With DFT-r2SCAN, we obtain for Si: silicon with 2 B and 1 F added, and 1 Si removed, in charge state −1, structure dcbb18 an E$_{rel}$ (start = 0) of -0.64 eV.